{"compound": "adsorbed CH4 on fluorinated bixbyite-phase Y2O3(111) with an F density of 9.3 nm⁻²", "system": "coverage 0.52 × 10¹⁴ cm⁻², molecular state", "method": "r2SCAN+rVV10", "remark": "one of several forms of this termination", "min. d(C–Y), adsorbate C to surface Y [Å]": 3.26, "largest-magnitude change in C-H bond length on adsorption (signed) [Å]": 0.005}